DFT results

## CoZrBr6 (space group P21)
r2SCAN+U results
remark: the magnetic order is undecided
largest atom-resolved magnetic moment: 2.60 Bohr magnetons
saturation magnetic polarisation Js: 0.00 T
FM stabilisation energy against the most favourable competing order: 0.0 meV per magnetic atom

## GaAsO3 (space group P-1)
r2SCAN+rVV10 results
calculated density: 4.25 g/cm^3
energy relative to the most stable decomposition products: 78 meV atom⁻¹
cohesion energy: 4.57 eV/atom

## LiLuO2 (space group P3m1)
r2SCANh results
theoretical direct band gap: 5.66 eV
calculated density: 7.17 g/cm^3

## Be3B2O3N2 (space group Pmn21)
PBE results
bulk modulus: 263 GPa

## Mn8Al7Si9 (space group P4mm), double counting: fixed, kelvin: 600
PBEsol+DMFT at 600 K with a fixed double counting results
share of the density of states projected onto magnetic ions at the poorer gap edge in dynamical mean-field theory (0 if there is no gap or a wide band sets it): 0.0 %
DMFT average long-lived local moment per Mn atom: 0.3 Bohr magnetons

## RbYBeF6 (space group P21/m)
HSE06 results
theoretical direct band gap: 9.94 eV

## La13Sm3Mg4Cu4 (space group R3m)
PBEsol results
enthalpy of formation: -0.05 eV/atom

## CsSbTeO6 (space group Imma)
PBE results
mean atomic volume: 15.5 Å³ per atom